DFT results

BaBiO3 (P-1); a learned potential, on slabs that it relaxed and DFT didn't; mean surface energy of the equilibrium shape, from slabs that a learned potential relaxed and DFT didn't 0.64 J/m²; share of the equilibrium shape on its main form of face, from slabs that a learned potential relaxed and DFT didn't 24 %; flatness of the equilibrium shape, from slabs that a learned potential relaxed and DFT didn't 1.33; elongation of the equilibrium shape, from slabs that a learned potential relaxed and DFT didn't 1.14; sphericity of the equilibrium shape, from slabs that a learned potential relaxed and DFT didn't 0.91
BaSrBe4N4 (P4/mbm); r2SCAN+rVV10; energy of formation -1.23 eV per atom
Co4Al3Si (P4/mmm); DFT (r2SCAN); shear modulus 123 GPa; Young's modulus 308 GPa
Lu2Sc4MoN8 (Cm); DFT (r2SCAN); energy of formation -1.71 eV per atom
BaAgCuSiSe4 (I-4); DFT (r2SCAN); calculated band gap 0.89 eV
CeTh3C4 (P4/mmm); r2SCAN+rVV10; density 9.83 g/cm³; energy above competing phases 40 meV/atom; cohesive energy 7.15 eV/atom; states at Fermi level 0.50 per eV per atom
Ce2AsO2 (P-3m1); DFT (r2SCAN); volume 18.9 Å³ per atom
Ca6Mg23 (Fm-3m); DFT-PBEsol; volume 26.1 Å³ per atom